Formula	Space group	Method	Result
AgGe2As3	Cc	r²SCAN	elastic constant (C44) 22.1 GPa; elastic constant (C55) 21.8 GPa; elastic constant (C66) 33.5 GPa; elastic constant (C15) 7.3 GPa; elastic constant (C25) -6.6 GPa; elastic constant (C35) -0.3 GPa
Na5SbS4Br2	Amm2	r2SCAN+rVV10	hole mass (along b) 0.97 m_e; hole mass (along c) 2.5 m_e; hole mass (along a) 26 m_e
Na2BeB2O5	C2/c	r²SCAN	elastic constant (C44) 21.5 GPa; elastic constant (C55) 36.7 GPa; elastic constant (C66) 61.8 GPa; elastic constant (C15) -40.9 GPa; elastic constant (C25) -3.7 GPa; elastic constant (C35) -21.2 GPa
Ba3Si2P4	C2/c	r2SCAN+rVV10 shifted to the HSE06 gap	calculated onset above band gap 0.40 eV; onset of direct absorption at 10 per μm 2.18 eV; direct absorption at 589 nm 8.3 per μm; efficiency of an ideal solar cell 0.5 μm thick by direct absorption 20.9 %
KCaGeBr5	C2/c	r2SCAN+rVV10	distance to the next valence band 0.14 eV
MoO3	P63	r²SCAN	gap slope with pressure 10.2 meV/GPa; calculated gap slope with log volume -0.80 eV; calculated least direct gap slope with log volume 0.15 eV; hydrostatic bulk modulus 78.0 GPa
Hf2TaAl	P4/mmm	r²SCAN	interband ε2 (3 eV) 16; interband ε2 (5 eV) 8.6
Ba8MgIn2	C2/m	r²SCAN	elastic constant (C46) -0.8 GPa
CuPd2F6	C2/c	r2SCAN+rVV10	volume 13 Å³/atom
Na2ThTe3	C2/m	r2SCAN+rVV10	electron mass (at 4° from [101]) 0.52 m_e; electron mass (along b) 0.57 m_e; electron mass (at 5° from [10−1]) 1.4 m_e
ordered Rb0.75K0.25Br	Pm-3m	HSE	calculated least direct gap 5.54 eV; calculated band gap with spin-orbit coupling 5.36 eV; calculated least direct gap with spin-orbit coupling 5.36 eV
Sr2SnSeS3	Ama2	r2SCAN+rVV10	hole mass (along a) 0.86 m_e; hole mass (along b) 3.4 m_e; hole mass (along c) 3.5 m_e
Rh2NbGe	I4/mmm	r²SCAN	permittivity at 633 nm (ε1) 10; permittivity at 633 nm (ε2) 25
ScNbRh6	P-6m2	r²SCAN	energy of formation -0.6 eV/atom
ZrZn4	Imma	r²SCAN	volume 16 Å³/atom
Zr2Ir4Zn3	C2/m	r²SCAN	resistivity times mean free path along worst axis 28.0 ×10⁻¹⁶ Ω m²